formula, space group, system, theory, remark, ⁴⁷Ti anisotropic hyperfine coupling b (A∥ = a + 2b) [MHz]
monoclinic ZrO2, P21/c, "Ti on Zr's site, charge +2, spin 1, about C1 symmetry, nucleus: Ti with 7 O at 1.89 to 2.17 Å, part of the defect, 2.11 Å from the atom with the most spin", PBEsol on HSE06 geometries, "transition-metal guests' couplings missed their lab check; a lower, rearranged state exists; the orbital term is left out, and may be large", -0.06
monoclinic hafnium oxide, "P21/c, No. 14", "Ti_{i} center, charge +1, spin 1/2, about Ci symmetry, nucleus: Ti with 6 O at 2.02 to 2.52 Å and 2 Hf at 2.51 Å, part of the defect and with the most spin", hybrid DFT (HSE06), "transition-metal guests' couplings missed their lab check; the orbital term is left out, and may be large", -8.38
silicon, -, "Ti_{i} center, charge +2, spin 1, about C3v symmetry, nucleus: Ti with 10 Si at 2.48 to 2.81 Å, part of the defect and with the most spin", PBEsol on HSE06 geometries, "transition-metal guests' couplings missed their lab check; the orbital term is left out, and may be large", 1.16
β-Si3N4, P63/m, "interstitial Ti, charge 0, spin 1, about Ci symmetry, nucleus: Ti with 6 N at 2.44 to 2.46 Å and 6 Si at 2.71 to 2.81 Å, part of the defect and with the most spin", hybrid DFT (HSE06), "transition-metal guests' couplings missed their lab check; this charge is never the stable one; the orbital term is left out, and may be large", 3.72
4H-silicon carbide, -, "Ti_{i} center, 4H polytype, charge +3, spin 1/2, about Cs symmetry, nucleus: Ti with 6 C at 1.96 to 2.42 Å and 6 Si at 2.23 to 2.54 Å, part of the defect and with the most spin", r²SCAN on HSE06 geometries, "transition-metal guests' couplings missed their lab check; a mean over unlike nuclei or directions; the orbital term is left out, and may be large; in a test radical the isotropic part was over 25% off the all-electron value", 8.06
rutile TiO2, P42/mnm, "vacancy of O, charge +1, spin 1/2, about Cs symmetry, nucleus: Ti with 6 O at 1.99 to 2.05 Å, with the most spin", hybrid DFT (HSE06), "hardly checked against measurements for such a metal; the defect's images may have set the spin's place; its structure isn't quite that of the measured centre; the orbital term is left out, and may be large", 12.9
HZO, "Pc, No. 7", "Ti_{Hf} center, polar orthorhombic phase, Hf and Zr in alternate (001) planes, charge +2, spin 1, about C1 symmetry, nucleus: Ti with 7 O at 1.90 to 2.21 Å, part of the defect, 2.21 Å from the atom with the most spin", r²SCAN on HSE06 geometries, "transition-metal guests' couplings missed their lab check; a lower, rearranged state exists; the orbital term is left out, and may be large; in a test radical the isotropic part was over 25% off the all-electron value", 0.07